DFT results

1. HfNb2Fe9 in R-3m, substitutional vanadium impurity at the niobium site, 1 out of 6: optPBE-vdW (remark: doubtful) average DOS within approximately ±0.4 eV of the Fermi level 1.248 states/eV per atom, spin polarization P close to the Fermi level -11.08 %, net spin magnetisation per cell 27.28 Bohr magnetons, maximum site-projected spin moment 1.499 Bohr magnetons
2. TaPt14Cu in P4/mmm, substitutional aluminum impurity at the platinum site (site 5 of 5), 7.14% Al doping: r2SCAN meta-GGA average DOS within approximately ±0.4 eV of the Fermi level 0.777 states/eV per atom
3. Ta4NbC4 in I4/m: r²SCAN+rVV10 average DOS within approximately ±0.4 eV of the Fermi level 0.327 states/eV per atom
4. D022 niobium trialuminide: SCAN average DOS within approximately ±0.4 eV of the Fermi level 0.159 states/eV per atom